We ran r2SCAN meta-GGA on TiLa4O4Se4 (space group #12) (remark: has imaginary modes) and found that its optical permittivity ε_opt is 6.73, its optical refractive index is 2.60, its birefringence Δn is 0.563, its below-gap reflectance is 0.197, its electronic polarizability αe is 45.1 Å³ per formula unit and its maximum polar LO phonon wavenumber is 611 cm-1.
We ran r2SCAN meta-GGA on TiAl4La4SrO15 (space group #65) and found that its optical permittivity ε_opt is 4.60, its ionic dielectric constant is 32.3, its optical refractive index is 2.14, its birefringence Δn is 0.027, its below-gap reflectance is 0.133 and its electronic polarizability αe is 36.1 Å³ per formula unit.
When BeNd2BaO5 (space group #14) is calculated with r2SCAN meta-GGA, the optical permittivity ε_opt is 4.32, the ionic dielectric constant is 14.3, the optical refractive index is 2.08, the birefringence Δn is 0.032, the below-gap reflectance is 0.123 and the electronic polarizability αe is 15.2 Å³ per formula unit.
When Ca2In2O5 (space group Pnma) is calculated with HSE06 hybrid DFT, the optical permittivity ε_opt is 3.65, the optical refractive index is 1.91, the birefringence Δn is 0.027, the below-gap reflectance is 0.098 and the electronic polarizability αe is 14.3 Å³ per formula unit.
We ran HSE06 hybrid DFT on TiSn7O16 (space group Immm) and found that its optical permittivity ε_opt is 4.13, its optical refractive index is 2.03, its birefringence Δn is 0.123, its below-gap reflectance is 0.116 and its electronic polarizability αe is 34.7 Å³ per formula unit.
When TiMg2O4 (space group #55) is calculated with HSE06 hybrid DFT, the optical permittivity ε_opt is 3.86, the optical refractive index is 1.97, the birefringence Δn is 0.230, the below-gap reflectance is 0.106 and the electronic polarizability αe is 8.32 Å³ per formula unit. As measured, TiMg2O4 (cubic, Fd-3m) has a refractive index of 1.959 (at 589 nm).
When WRb2O4 (space group #12) is calculated with r2SCAN meta-GGA, the optical permittivity ε_opt is 2.54, the ionic dielectric constant is 3.66, the optical refractive index is 1.59, the birefringence Δn is 0.012, the below-gap reflectance is 0.052 and the electronic polarizability αe is 11.6 Å³ per formula unit.
When Cu2AgF5 (space group #63) is calculated with r2SCAN and HSE06, the optical permittivity ε_opt is 2.63, the optical refractive index is 1.62, the birefringence Δn is 0.105, the below-gap reflectance is 0.056, the electronic polarizability αe is 8.57 Å³ per formula unit and the maximum polar LO phonon wavenumber is 599 cm-1.